According to HSE06 on r2SCAN geometries, the 12 Zn atoms in non-crystalline Ga-Zn oxide of metal composition Ga:Zn = 5:1 (quenched structure 5, no defects) (remark: such values missed their lab check; a learned potential made the glass) has an overall mean magnitude of the ⁶⁷Zn NMR quadrupolar coupling C_Q of 18.4 MHz and a mean abs(C_Q) of ⁶⁷Zn (10 sites, Zn–O CN = 4) of 18.7 MHz.
At the r2SCAN with semicore states level, an amorphous oxide with a metal composition of In:Ga:Zn = 5:1:3 (undefected) (remark: such values missed their lab check; a learned potential made the glass) shows a highest average absolute ⁶⁷Zn quadrupole coupling constant C_Q of 6 quenched models of 22.6 MHz, a 1σ sample-to-sample spread in the mean absolute ⁶⁷Zn quadrupolar coupling constant C_Q across 6 quenched samples of 1.0 MHz, a gallium-71 mean absolute C_Q (average of 6 quenched samples) of 16.2 MHz, a gallium-71 mean absolute C_Q (min of 6 quenched samples) of 12.4 MHz, a mean size of the quadrupole coupling C_Q of ⁷¹Ga, highest of 6 quenched samples of 19.2 MHz and a 1σ of the mean absolute ⁷¹Ga C_Q over 6 quenched samples of 2.4 MHz.
At the HSE06 on r2SCAN geometries level, the 24 Zn atoms in non-crystalline Ga-Zn oxide of metal composition Ga:Zn = 2:1 (quenched structure 4, no defects) (remark: such values missed their lab check; a learned potential made the glass) shows an overall mean magnitude of the ⁶⁷Zn NMR quadrupolar coupling C_Q of 20.1 MHz and a mean abs(C_Q) of ⁶⁷Zn (23 sites, Zn–O CN = 4) of 19.1 MHz.
At the DFT-r2SCAN level, the 36 Zn atoms in non-crystalline Ga-Zn oxide of metal composition Ga:Zn = 1:1 (quenched structure 3, no defects) (remark: such values missed their lab check; a learned potential made the glass) shows an overall mean magnitude of the ⁶⁷Zn NMR quadrupolar coupling C_Q of 23.1 MHz, a mean abs(C_Q) of ⁶⁷Zn (31 sites, Zn–O CN = 4) of 22.3 MHz and a mean abs(C_Q) of ⁶⁷Zn (3 sites, Zn–O CN = 5) of 12.3 MHz.